{"formula": "α-cesium fluorosulfinate", "xc": "r2SCAN+rVV10", "volume [Å³/atom]": 20}